Calculations on Ti₃Cu [#223] with MACE-MPA-0 (machine-learned potential) yield an incompressibility of 114 GPa.
With r2SCAN, we obtain for BaSr₅Ni₂O₈ [#5] a net spin moment of 0.25 μ_B/atom.
Calculations on Sr₂BeAs₂ [#36] with r2SCAN (remark: without LO-TO splitting) yield a highest phonon wavenumber at q = 0 (without LO–TO splitting) of 528 cm⁻¹.
With HSE06, we obtain for GaScIn₂N₄ [#8] (-1% biaxial strain in the (100) plane) a first-shell N bond distance (max.) of 2.350 angstrom and a lattice strain Δd/d0 of the (100) planes of 0.491 %.
With PBEsol, we obtain for Ag₂HgGeS₄ [#121] a formation energy per atom of -0.24 eV per atom.
With r2SCAN+D3(BJ)-ATM, we obtain for Rb₂AgRhH₆ [#164] (-3% biaxial strain in the (0001) plane) a static k value of 7.7.
Calculations on SrGe2Te3 [P-3m1] with optB88-vdW yield a volume per atom of 31.5 A^3/atom.
With HSE12s, we obtain for LiAgIn₂Se₃S [#1] an electron effective mass of 0.19 m0.